Computed values

Within HSE06 on r2SCAN geometries, InP (space group F-43m) doped with 6.1×10²⁰ cm⁻³ As occupying 3.12% of the P sublattice (periodically repeated neutral impurity, at the pure host's r2SCAN+rVV10 lattice constants, SOC not included) (remark: not checked against measurements) is found to have a band velocity relative to the undoped band's (corrected for the array's band folding, conduction band, at the level that one electron per dopant would reach) of 1, a spectral weight kept by the unfolded band (conduction band, at the level that one electron per dopant would reach) of 100 %, a share of the band on As (conduction band, at the level that one electron per dopant would reach) of 1.2 % and a share of the band on the replaced atom before doping (conduction band, at the level that one electron per dopant would reach) of 1.3 %.
Within r²SCAN, a substitutional sodium atom in Zr [P6_3/mmc] is found to have a magnetic moment of Na of 0 μB, a relaxation volume of 0.6 Å³ and a shortest Na-Zr distance of 3.22 Å.
Within HSE06 on r2SCAN+rVV10 geometries, a parallel bilayer of Bi2SeTe2 in AbCaB AbCaB stacking (sites lettered from the bottom, anions in capitals) (remark: not checked against measurements) is found to have a calculated band gap of 1.09 eV.
Within RPBE//rev-vdW-DF2, SiH2I2* → SiHI2* + H*, Co/Si-terminated CoSi(100), 3.2 Me-amd nm⁻² precoverage (1.56 nm² cell, Me-amd: N,N'-dimethylacetamidinate) (remark: the layer has a lower arrangement that the search missed; the barrier may be too low, as DFT didn't follow the whole path; it binds differently on the clean surface; the clean surface's cell may differ in width; the clean surface's value is doubtful) is found to have an energy of the transition state less that on the clean surface, both relative to the gas of 3.06 eV.
a GaSe-type Ga2SeTe homobilayer with Se-terminated inner faces and Te-terminated outer faces in AbbA CbbC stacking, Ga pairs in the middle of each layer (site letters run upward through the stack, cations lowercase and anions uppercase) was studied in r2SCAN+rVV10 (remark: not checked against measurements), where its valence band maximum relative to the vacuum above (at 0.07 of the way from Γ to K) equals -5.186 eV, its share of the valence band maximum on layer 1 from the bottom equals 50 %, its share of the valence band maximum on layer 2 from the bottom equals 50 %, its conduction band minimum relative to the vacuum above (at Γ) equals -3.784 eV, its share of the conduction band minimum on layer 1 from the bottom equals 50 % and its share of the conduction band minimum on layer 2 from the bottom equals 50 %.
Within r2SCAN on HSE06 geometries, substitutional platinum on the silicon site in 4H-SiC (4H polytype, charge +1, spin 1/2, on the hexagonal site of Si, about Cs symmetry, nucleus: C with 3 Si at 1.88 to 1.91 Å and 1 Pt at 2.01 Å, 2.01 Å from the atom with the most spin, mean of 2 alike) (remark: in a test radical the isotropic part was over 25% off the all-electron value) is found to have an isotropic ¹³C hyperfine coupling a of 7.69 MHz and an axial ¹³C hyperfine coupling b (A∥ = a + 2b) of 7.87 MHz.
The etch step (*O)2SiF2 + HF(g) → (*O)SiF3 + *OH (HF breaking the Si-O back bond, with a neighbouring group of the surface as the proton's relay; once the site has reacted with 1 HF) on α-quartz SiO2(10-10) with 7.6 vicinal silanols per nm² (1.31 nm² cell) was studied in transition-state theory on HSE06-D3(BJ)//r2SCAN+rVV10 with a CCSD(T) cluster correction (remark: r2SCAN+rVV10 missed its lab check on barriers), where its log10 of the rate of crossing the barrier in s⁻¹ (from the gas at 1 Torr, per free site, 250 °C) equals -6.0, its log10 of the rate of crossing the barrier in s⁻¹ (from the gas at 1 Torr, per free site, 600 °C) equals -2.9, its log10 of the rate constant of crossing the barrier in s⁻¹ (from the adsorbed state, 25 °C) equals -12.7, its log10 of the rate constant of crossing the barrier in s⁻¹ (from the adsorbed state, 250 °C) equals -2.2 and its log10 of the rate constant of crossing the barrier in s⁻¹ (from the adsorbed state, 600 °C) equals 3.3.
Within r2SCAN on HSE06 geometries, substitutional cadmium on the aluminum site in AlN (defect charge 0, electron spin 1/2, point symmetry close to C_3v) is found to have a net spin on all the Al atoms of 0.00 electrons, a net spin on all the Cd atoms of 0.06 electrons and a net spin on all the N atoms of 0.94 electrons.
An iron interstitial defect in sapphire (Al2O3) (total magnetization (μB): 2 for q = +2, 3 for q = +1, metastable minimum for q = +2) was studied in r2SCAN + one-dimensional multiphonon theory with HSE06 coupling (remark: a lower electronic state was found; from an extrapolated curve; other routes probably dominate; depends on where the coupling is taken; such values missed their lab check badly, and real capture can be far faster), where its direct multiphonon capture cross-section at 300 K (electron capture at charge +2) equals 6.7e-20 cm².
Interstitial Mn in WO3 [P21/c] was studied in HSE06, where its distance from the Mn atom to its nearest neighbour, O (charge +7) equals 1.85 Å, its distance from the Mn atom to its nearest neighbour, O (charge +4) equals 1.86 Å, its distance from the Mn atom to its nearest neighbour, O (charge +3) equals 1.91 Å, its distance from the Mn atom to its nearest neighbour, O (charge +2) equals 2.13 Å and its distance from the Mn atom to its nearest neighbour, O (charge +1) equals 2.09 Å.
An O atom (bonded to 2 Ga and 1 Zn; to 2 Ga and 2 Zn without the defect; 2.72 Å from the defect) at an O vacancy (charge 0; the missing O was bonded to 4 Zn; nearest metals Zn at 1.8 Å, Zn at 1.8 Å, Zn at 1.9 Å, Zn at 3.0 Å and Ga at 3.3 Å) in amorphous Ga-Zn mixed oxide with a molar Ga-to-Zn ratio of 1:1 was studied in r²SCAN (remark: not checked against measurements; a learned potential made the glass; with the core hole its sign may differ), where its initial-state O 1s binding-energy shift (relative to its element's mean in the defect-free film) equals 0.03 eV and its initial-state O 1s binding-energy shift (relative to the same atom without the defect) equals 0.03 eV.
Within HSE06 + transition-state theory with a kT/h prefactor, a Ga dangling bond (backed by three N) near the interface of SiO2 on the polar faces of Al0.25Ga0.75N (0.6 Å into the Al0.25Ga0.75N from interface 1, the metal face, (0001), of Al0.25Ga0.75N against SiO2, total charge 0, reaction: Ga-H + H′2 → Ga-H′ + HH′) (remark: one path at one site in one model; more than one step, with one saddle converged; not checked against measurements) is found to have a log10 of the zero-point-corrected forward rate per second (at 125 °C) of 5.9, a log10 of the zero-point-corrected forward rate per second (at 400 °C) of 9.0, a log10 of the zero-point-corrected reverse rate per second (at 125 °C) of 5.9 and a log10 of the zero-point-corrected reverse rate per second (at 400 °C) of 9.0.